Computed values

formula & case & theory & remark & excess energy over the monoclinic thin film [meV per formula unit] \\
\hline
non-polar Pbcn phase of HfO$_{2}$ with 6.25% of the cations replaced by Si & clamped to the polar phase's (111) plane at +3% biaxial strain, in its own lowest orientation, one quasi-random Hf30Si2O64 cell & DFT (PBEsol) & not checked against measurements & 36.3 \\
tetragonal (P42/nmc) ZrO$_{2}$ doped with 6.25 at.% Si (cation basis) & clamped to the polar phase's (111) plane at +3% biaxial strain, in its own lowest orientation, one quasi-random Zr30Si2O64 cell & r2SCAN meta-GGA & the same calculation in r2SCAN+rVV10 missed its lab check; the tetragonal cell is distorted, and is tetragonal only on average & -35.4 \\
Ge-doped antipolar orthorhombic Pbca ZrO$_{2}$ with 6.25% of the cation sites occupied by Ge & clamped to the polar phase's (111) plane at +3% biaxial strain, in its own lowest orientation, one quasi-random Zr30Ge2O64 cell & DFT-LDA & not checked against measurements & 79.1 \\
Al-doped antipolar orthorhombic Pbca HfO$_{2}$ with 6.25% Al on the cation sites and 1.56% charge-compensating O vacancies on the O sites & clamped to the polar phase's (001) plane at +3% biaxial strain, in its own lowest orientation, one quasi-random Hf30Al2O63 cell & HSE06 on r2SCAN+rVV10 geometries & not checked against measurements & 132.9 \\
antipolar orthorhombic (Pbca) Hf0.5Zr0.5O2 with Ge on 6.25% of the cation sites & clamped to the polar phase's (111) plane at +3% biaxial strain, in its own lowest orientation, one quasi-random Hf15Zr15Ge2O64 cell & HSE06 on r2SCAN+rVV10 geometries & not checked against measurements & 81.9 \\
polar o-HfO$_{2}$ with 6.25% of the cations replaced by Ti & clamped to the polar phase's (001) plane at +3% biaxial strain, in its own lowest orientation, one quasi-random Hf30Ti2O64 cell & r2SCAN+rVV10 & not checked against measurements & 83.8 \\
tetragonal (P42/nmc) Hf$_{0.5}$Zr$_{0.5}$O$_{2}$ doped with 6.25 at.% Si (cation basis) & clamped to the polar phase's (001) plane at +1% biaxial strain, in its own lowest orientation, one quasi-random Hf15Zr15Si2O64 cell & r2SCAN+rVV10 & this method missed its lab check; the tetragonal cell is distorted, and is tetragonal only on average & 13.0 \\
tetragonal (P42/nmc) Hf0.5Zr0.5O2 with Ga on 6.25% of the cation sites and compensating vacancies on 1.56% of the O sites & clamped to the polar phase's (111) plane at -2% biaxial strain, in its own lowest orientation, one quasi-random Hf15Zr15Ga2O63 cell & HSE06 on r2SCAN+rVV10 geometries & the same calculation in r2SCAN+rVV10 missed its lab check; the monoclinic phase is strongly distorted; the tetragonal cell is distorted, and is tetragonal only on average & 2.5 \\